Calculated properties

Co [Fm-3m], free-standing 0.73 nm thick (110) film, 6 atomic layers, 300 K, current along [001] by RPBE on rescaled PBEsol geometries (remark: not checked against measurements) → conductance per unit width in the ballistic limit 12.3 G₀/nm, specific ballistic conductance Gb/A 1.27 ×10¹⁵ S/m², per-area ballistic conductance ratio (G/A)/(G/A)_bulk 0.771, conductivity relative to bulk at the same constant relaxation time 0.735, majority-spin fraction of the ballistic conductance 35 %
NiSi [Pnma], free-standing 0.83 nm thick (010) film, 5 atomic layers, 300 K, current along [100] by RPBE on rescaled r2SCAN geometries (remark: not checked against measurements) → ballistic conductance per unit width for a Fermi level shift of -0.2 eV 6.36 G₀/nm, ballistic conductance per unit width for a Fermi level shift of -0.1 eV 5.34 G₀/nm, ballistic conductance per unit width for a Fermi level shift of +0.1 eV 6.03 G₀/nm, ballistic conductance per unit width for a Fermi level shift of +0.2 eV 6.48 G₀/nm
rhodium (Rh) [Fm-3m, No. 225], free-standing 0.44 nm thick (111) film, 2 ML, T = 300 K, I ∥ [10-1] by PBEsol + non-self-consistent spin-orbit coupling on rescaled r2SCAN geometries (remark: not checked against measurements; the relaxation wasn't fully converged) → ballistic conductance per unit width for a Fermi level shift of -0.2 eV 11.9 G₀/nm, ballistic conductance per unit width for a Fermi level shift of -0.1 eV 12.0 G₀/nm, ballistic conductance per unit width for a Fermi level shift of +0.1 eV 11.8 G₀/nm, ballistic conductance per unit width for a Fermi level shift of +0.2 eV 11.3 G₀/nm
niobium (Nb) [Im-3m, No. 229], free-standing 1.88 nm thick (110) film, 8 ML, T = 300 K, I ∥ [1-1-1] by PBEsol on rescaled r2SCAN geometries (remark: not checked against measurements) → conductance per unit width in the ballistic limit 34.5 G₀/nm, specific ballistic conductance Gb/A 1.44 ×10¹⁵ S/m², per-area ballistic conductance ratio (G/A)/(G/A)_bulk 0.751, conductivity relative to bulk at the same constant relaxation time 0.624
molybdenum (Mo) [Im-3m, No. 229], free-standing 0.73 nm thick (111) film, slab of 8 atomic layers, ordered N adlayer (5.8 atoms/nm²) on the top surface, 300 K, transport along [1-21] by r²SCAN (remark: not checked against measurements) → ballistic conductance per unit width for a Fermi level shift of -0.2 eV 6.61 G₀/nm, ballistic conductance per unit width for a Fermi level shift of -0.1 eV 5.77 G₀/nm, ballistic conductance per unit width for a Fermi level shift of +0.1 eV 3.79 G₀/nm, ballistic conductance per unit width for a Fermi level shift of +0.2 eV 5.16 G₀/nm
TaP [I41md], free-standing 0.65 nm thick (112) film, 6 atomic layers, unlike faces with the top one Ta-terminated, 300 K, current along [1-10] by RPBE on rescaled r2SCAN geometries (remark: not checked against measurements; functionals differ widely on its moments) → ballistic conductance per unit width for a Fermi level shift of -0.2 eV 2.97 G₀/nm, ballistic conductance per unit width for a Fermi level shift of -0.1 eV 3.61 G₀/nm, ballistic conductance per unit width for a Fermi level shift of +0.1 eV 3.65 G₀/nm, ballistic conductance per unit width for a Fermi level shift of +0.2 eV 3.52 G₀/nm
Ru [P63/mmc], free-standing 0.64 nm thick (0001) film, 3 atomic layers, with 7.9 Cl atoms/nm² adsorbed in an ordered layer on the top face, 300 K, current along [11-20] by r²SCAN (remark: not checked against measurements; the adsorbed atoms are so close that they probably repel and overlap) → conductance per unit width in the ballistic limit 11.7 G₀/nm, specific ballistic conductance Gb/A 1.42 ×10¹⁵ S/m², per-area ballistic conductance ratio (G/A)/(G/A)_bulk 0.976, conductivity relative to bulk at the same constant relaxation time 0.811, G_bal/G_bal,clean along the same crystal direction 0.871
W [Im-3m], free-standing 0.45 nm thick (110) film, 2 atomic layers, 300 K, current along [1-1-1] by r²SCAN (remark: not checked against measurements) → conductance per unit width in the ballistic limit 8.29 G₀/nm, specific ballistic conductance Gb/A 1.43 ×10¹⁵ S/m², per-area ballistic conductance ratio (G/A)/(G/A)_bulk 1.72, conductivity relative to bulk at the same constant relaxation time 1.28
IrAl [Pm-3m, No. 221], free-standing 2.96 nm thick (110) film, 14 ML, T = 300 K, I ∥ [1-10] by RPBE on rescaled r2SCAN geometries (remark: not checked against measurements) → ballistic conductance per unit width for a Fermi level shift of -0.2 eV 11.6 G₀/nm, ballistic conductance per unit width for a Fermi level shift of -0.1 eV 10.9 G₀/nm, ballistic conductance per unit width for a Fermi level shift of +0.1 eV 10.5 G₀/nm, ballistic conductance per unit width for a Fermi level shift of +0.2 eV 12.6 G₀/nm
cobalt disilicide (CoSi₂) [Fm-3m, No. 225], free-standing 0.31 nm thick (111) film, slab of 3 atomic planes cleaved to leave Si 0.77 Å above the underlying Co plane on each face, conduction along [1-21] at 300 K by PBEsol on rescaled r2SCAN geometries (remark: not checked against measurements) → conductance per unit width in the ballistic limit 4.40 G₀/nm, specific ballistic conductance Gb/A 1.11 ×10¹⁵ S/m², per-area ballistic conductance ratio (G/A)/(G/A)_bulk 1.36, conductivity relative to bulk at the same constant relaxation time 1.49
cobalt monosilicide (CoSi) [P2₁3, No. 198], free-standing 0.44 nm thick (100) film, thickness: 8 atomic layers, termination on both faces: Co/Si cut 0.87 Å above the next Co/Si layer, temperature: 300 K, current direction: less conductive in-plane <100> by RPBE on rescaled r2SCAN geometries (remark: not checked against measurements; the relaxation wasn't fully converged; functionals differ widely on its moments; a lower magnetic state may have been missed) → ballistic conductance per unit width for a Fermi level shift of -0.2 eV 3.23 G₀/nm, ballistic conductance per unit width for a Fermi level shift of -0.1 eV 2.34 G₀/nm, ballistic conductance per unit width for a Fermi level shift of +0.1 eV 2.16 G₀/nm, ballistic conductance per unit width for a Fermi level shift of +0.2 eV 4.06 G₀/nm
zirconium nitride (ZrN) [Fm-3m, No. 225], free-standing 0.46 nm thick (100) film, 2 ML, T = 300 K, I ∥ [001] by RPBE on rescaled r2SCAN geometries (remark: not checked against measurements) → ballistic conductance per unit width for a Fermi level shift of -0.2 eV 6.18 G₀/nm, ballistic conductance per unit width for a Fermi level shift of -0.1 eV 6.86 G₀/nm, ballistic conductance per unit width for a Fermi level shift of +0.1 eV 7.71 G₀/nm, ballistic conductance per unit width for a Fermi level shift of +0.2 eV 8.10 G₀/nm
iridium (Ir) [Fm-3m, No. 225], free-standing 1.09 nm thick (110) film, slab of 8 atomic layers, ordered O adlayer (9.5 atoms/nm²) on the top surface, 300 K, transport along [1-10] by RPBE on rescaled r2SCAN geometries (remark: not checked against measurements) → ballistic conductance per unit width for a Fermi level shift of -0.2 eV 16.7 G₀/nm, ballistic conductance per unit width for a Fermi level shift of -0.1 eV 19.1 G₀/nm, ballistic conductance per unit width for a Fermi level shift of +0.1 eV 18.3 G₀/nm, ballistic conductance per unit width for a Fermi level shift of +0.2 eV 19.4 G₀/nm
palladium silicide (Pd₂Si) [P-62m, No. 189], free-standing 1.12 nm thick (10-10) film, slab of 14 atomic planes cleaved to leave Pd 0.34 Å above the underlying Si plane on each face, conduction along [1-210] at 300 K by PBEsol + non-self-consistent spin-orbit coupling on rescaled r2SCAN geometries (remark: not checked against measurements) → conductance per unit width in the ballistic limit 4.67 G₀/nm, specific ballistic conductance Gb/A 0.325 ×10¹⁵ S/m², per-area ballistic conductance ratio (G/A)/(G/A)_bulk 0.928, conductivity relative to bulk at the same constant relaxation time 0.625
copper (Cu) [Fm-3m, No. 225], free-standing 0.88 nm thick (110) film, 7 ML, T = 300 K, I ∥ [001] by RPBE on rescaled r2SCAN geometries (remark: not checked against measurements) → conductance per unit width in the ballistic limit 10.8 G₀/nm, specific ballistic conductance Gb/A 0.918 ×10¹⁵ S/m², per-area ballistic conductance ratio (G/A)/(G/A)_bulk 0.873, conductivity relative to bulk at the same constant relaxation time 0.779
nickel monoaluminide (NiAl) [Pm-3m, No. 221], free-standing 1.21 nm thick (110) film, slab of 6 atomic layers, ordered Cl adlayer (8.6 atoms/nm²) on the top surface, 300 K, transport along [001] by r²SCAN (remark: not checked against measurements; the adsorbed atoms are so close that they probably repel and overlap) → conductance per unit width in the ballistic limit 13.9 G₀/nm, specific ballistic conductance Gb/A 0.890 ×10¹⁵ S/m², per-area ballistic conductance ratio (G/A)/(G/A)_bulk 0.901, conductivity relative to bulk at the same constant relaxation time 0.689, G_bal/G_bal,clean along the same crystal direction 0.893